Simulation summary

| Crystal | Symmetry | System | Functional | E_surf [J/m2] |
|---|---|---|---|---|
| LuPtSn (10-10) surface | P-62m, #189 | 12.8 Å thick layer | DFT-PBEsol | 1.48 |